compound, space group, case, theory, calculated min. direct gap [eV]
MgZnSn2O6, R3, -1.2% biaxial strain in the (0001) plane, DFT (PBE), 2.238